DFT results

BiGa$_2$Se$_4$ (P4/nnc)
functional: the study of doping limits (r²SCAN, against HSE06's band edges)
depth of the n-type pinning level below the bottom of the conduction band: 0.63 eV

kesterite Ag$_2$SnTe$_4$Zn
functional: the study of doping limits (r²SCAN, against HSE06's band edges)
depth of the n-type pinning level below the bottom of the conduction band: 0.145 eV
E$_F$ − E$_V$ at the p-type doping limit: -0.10 eV

Li$_2$CaGeO$_4$ (lithium calcium germanate) (I$\bar{4}$2m)
functional: the study of doping limits (r²SCAN+rVV10, against HSE06's band edges)
depth of the n-type pinning level below the bottom of the conduction band: 1.31 eV

K$_4$O$_5$Te (I4)
functional: the study of doping limits (r²SCAN, against HSE06's band edges)
depth of the n-type pinning level below the bottom of the conduction band: -0.23 eV

GeMg$_2$P$_4$Sn (I$\bar{4}$)
functional: the study of doping limits (r²SCAN, against HSE06's band edges)
depth of the n-type pinning level below the bottom of the conduction band: 0.40 eV
E$_F$ − E$_V$ at the p-type doping limit: 0.65 eV
min(n-type doping limit below CBM, p-type doping limit above VBM): 0.40 eV

Bi3SbTe6 (R-3m)
functional: the study of doping limits (r²SCAN+rVV10, against HSE06's band edges)
depth of the n-type pinning level below the bottom of the conduction band: 0.01 eV
E$_F$ − E$_V$ at the p-type doping limit: -0.26 eV

Li2CdSnS4 (Pmn21)
functional: the study of doping limits (r²SCAN+rVV10, against HSE06's band edges)
depth of the n-type pinning level below the bottom of the conduction band: 0.64 eV
E$_F$ − E$_V$ at the p-type doping limit: 1.07 eV

Sr3P4 (Fdd2)
functional: the study of doping limits (r²SCAN, against HSE06's band edges)
depth of the n-type pinning level below the bottom of the conduction band: -0.35 eV
E$_F$ − E$_V$ at the p-type doping limit: -0.17 eV

Pb$_4$Zr$_3$TiO$_{12}$ (PZT 75/25) (Pm)
functional: the study of doping limits (r²SCAN, against HSE06's band edges)
depth of the n-type pinning level below the bottom of the conduction band: 1.14 eV

antifluorite dirubidium selenide (Fm$\bar{3}$m)
functional: the study of doping limits (r²SCAN, against HSE06's band edges)
depth of the n-type pinning level below the bottom of the conduction band: -0.81 eV
E$_F$ − E$_V$ at the p-type doping limit: 0.39 eV

ordered Sb$_2$Se$_{1.5}$S$_{1.5}$ (P2$_1$/m)
functional: the study of doping limits (r²SCAN+rVV10, against HSE06's band edges)
depth of the n-type pinning level below the bottom of the conduction band: 0.311 eV
E$_F$ − E$_V$ at the p-type doping limit: 0.20 eV

Ho$_2$Te$_3$ (diholmium tritelluride) (Fddd)
functional: the study of doping limits (r²SCAN+rVV10, against HSE06's band edges)
depth of the n-type pinning level below the bottom of the conduction band: -0.92 eV
E$_F$ − E$_V$ at the p-type doping limit: 0.05 eV